Simulation summary

HfZrN₂ (space group P-6m2) by optB86b-vdW -> ΔE_f -1.95 eV/atom
Ga₅InAsSb₅ (space group Pmm2) by PBEsol -> ΔE_f -0.12 eV/atom
CdPbTe2 (space group R3m) by RPBE (remark: doubtful: it includes the strain energy of another functional's geometry) -> ΔE_f -0.36 eV/atom
Sn₂SSe₃ (space group P-6m2) by optB88-vdW (remark: doubtful: it includes the strain energy of another functional's geometry) -> ΔE_f -0.13 eV/atom
Pb2ZrHfO6 (space group P4mm) by LDA -> ΔE_f -2.90 eV/atom
NbSnS₃Se (space group P3m1) by PBE+rVV10L (remark: doubtful: it includes the strain energy of another functional's geometry) -> ΔE_f -0.67 eV/atom
AuSn₃ (space group Fm-3m) by r2SCAN (remark: doubtful: it includes the strain energy of another functional's geometry) -> ΔE_f 0.21 eV/atom
caesium hexafluoronickelate(IV) (Cs₂NiF₆) (space group Fm-3m) by r2SCAN (remark: doubtful: it includes the strain energy of another functional's geometry) -> ΔE_f -2.48 eV/atom
AgZn₂GaS₄ (space group Pmn2₁) by PET-OMAD-S (machine-learned potential) -> ΔE_f -0.67 eV/atom
HfFe₆Ge₆ (space group P6/mmm), spins ferromagnetic by PBEsol -> ΔE_f -0.32 eV/atom
Ca2ZrSnO6 (space group P4/mmm) by r2SCAN (remark: doubtful: it includes the strain energy of another functional's geometry) -> ΔE_f -2.93 eV/atom
V₁₀Fe₂CdSn₃ (space group Pmmm) by PBE -> ΔE_f 0.05 eV/atom
cobalt monoaluminide (CoAl) (space group R-3m) by LDA (remark: doubtful) -> ΔE_f -0.29 eV/atom [experimental value: CoAl (ξ): formation enthalpy = -110 kJ/mol]
MnFeNi₆ (space group Cmmm) by PBE (remark: doubtful: it includes the strain energy of another functional's geometry) -> ΔE_f -0.11 eV/atom
Pb₂TiSnO₆ (space group P4mm) by WC (remark: doubtful: it includes the strain energy of another functional's geometry) -> ΔE_f -1.93 eV/atom
CrTiNbN₃ (space group P-3m1) by LDA (remark: doubtful: it includes the strain energy of another functional's geometry) -> ΔE_f -1.41 eV/atom
Ta₂S₅ (space group Pbam) by PBEsol -> ΔE_f -0.75 eV/atom
TaNbB₂ (space group Cc) by rSCAN (remark: doubtful: it includes the strain energy of another functional's geometry) -> ΔE_f -0.87 eV/atom
Mn3InC (space group Pm-3m) by r2SCAN (remark: doubtful: it includes the strain energy of another functional's geometry) -> ΔE_f 0.01 eV/atom
AgNiCu₂ (space group Cm) by PBEsol -> ΔE_f 0.13 eV/atom
Pb₂AlNbO₆ (space group P4/mmm) by WC (remark: doubtful: it includes the strain energy of another functional's geometry) -> ΔE_f -2.19 eV/atom
CrFeO3 (space group R32) by PBE -> ΔE_f -1.62 eV/atom
W₃TaSi₈ (space group P2/m) by PET-OMAD-S (machine-learned potential) -> ΔE_f -0.45 eV/atom
B2 WMo by PBE -> ΔE_f -0.01 eV/atom
NaLi₂Sb (space group Fm-3m) by MACE-MPA-0 (machine-learned potential) -> ΔE_f -0.58 eV/atom
AuAsF₄ (space group Cmmm) by rev-vdW-DF2 -> ΔE_f -1.30 eV/atom
GdMn4Fe2Sn6 (space group Cmm2) by PBE+U -> ΔE_f -0.11 eV/atom
Ge₂InGaTe₅ (space group R3m) by PET-OMat-S (machine-learned potential) (remark: doubtful: it includes the strain energy of another functional's geometry) -> ΔE_f -0.16 eV/atom
cementite-type Cr₃C by LAK (remark: doubtful: it includes the strain energy of another functional's geometry) -> ΔE_f 0.41 eV/atom
Hf4S7Se (space group R3m) by PBE -> ΔE_f -1.54 eV/atom
Al₂SbCl (space group P-6m2) by LDA -> ΔE_f -0.13 eV/atom
dihafnium nitride (Hf₂N) (space group P4₂/mnm) by r2SCAN -> ΔE_f -1.42 eV/atom